Simulation summary

r²SCAN shifted to the HSE06 gap gives LiBi3O4At2 (space group Amm2) a long-wavelength index of refraction of 2.58, a clamped-ion dielectric permittivity ε(∞) of 6.67, a refractive index at a wavelength of 589 nm of 2.84, a long-wavelength refractive-index anisotropy of 0.163, a Δn(589 nm) of 0.278 and an energy at which direct absorption first reaches 1 per micrometre of 2.40 eV.